At the r2SCAN with HSE06 band edges level, WC/InAlP2(001) (remark: this method failed a lab check: a barrier's change between two contacts on one III–V crystal; this method failed a lab check: a barrier's change between two nitrides or other such compounds on Si or Ge) shows an electron barrier of 0.99 eV and a hole barrier of 1.25 eV.

At the r2SCAN+rVV10 with HSE06 band edges level, the CoSn2(101)/As2Se3(010) interface (remark: this method failed a lab check: a barrier's change between two metals on one substrate) shows an electron barrier of 0.97 eV and a hole barrier of 0.99 eV.

At the r2SCAN+rVV10 with HSE06 band edges level, Re(0001) on BN(110) (zinc blende structure) shows an electron barrier of 3.10 eV.

According to r2SCAN+rVV10 with HSE06 band edges, Ru(0001) on BaO-ended BaTiO3(001) (cubic perovskite structure) has an electron barrier of 2.35 eV.

According to r2SCAN+rVV10 with HSE06 band edges, the Ta4N5(100)/Ag2GeS3(100) interface (remark: this method failed a lab check: a barrier's change between two metals on one substrate) has an electron barrier of 0.10 eV and a hole barrier of 1.52 eV.

At the r2SCAN with HSE06 band edges level, Zr5Si3/Si(110), with segregated W (remark: this method failed its lab check) shows an electron barrier of 0.26 eV and a hole barrier of 0.86 eV.

At the r2SCAN+rVV10 with HSE06 band edges level, the ScGe2(010)/NaCl(100) interface (remark: this method failed a lab check: a barrier's change between two metals on one substrate) shows an electron barrier of 0.65 eV and a hole barrier of 6.04 eV.

At the r2SCAN with hybrid band edges level, amorphous ZrO2 on GaN (remark: a learned potential made the glass; this method failed a lab check: barrier for electrons) shows an electron barrier of 1.145 eV. Measurements on the interface of GaN with ZrO2 find a conduction band offset of 1.2 eV (ZrO2's edge is the higher, film, ZrO2 by atomic layer deposition, XPS).